Task: estimate the PBEsol (partly with r2SCAN force constants) + T-matrix and Boltzmann transport result for a Sn_C center in 3C-silicon carbide (defect charge +3, spin moment 3 μ_B, phonon-electron scattering not included) (remark: the same calculation in r2SCAN missed its lab check on dopants that give free carriers; the defect's scattering is probably a little low; leaves out scattering by the defect's spin or reorientation; may not be converged in the phonon mesh; from a small supercell, whose images affect the defect strongly).
Answer: k_L (300 K, defect conc. 1e17 cm⁻³) 480 W/(m K), κ_ph (T = 300 K, n_def = 1 × 10¹⁸ cm⁻³) 461 W/(m K), κ_lat(300 K) at a defect concentration of 1×10¹⁹ cm⁻³ 365 W/(m K) and lattice thermal conductivity (LTC) with 1 × 10^20 defects/cm^3 at T = 300 K 161 W/(m K)